1. trigonal Ga2NP (P3m1, No. 156), ε_biax = +1.2% in the (10-10) plane: HSE06 hybrid DFT calculated band gap 0.00 eV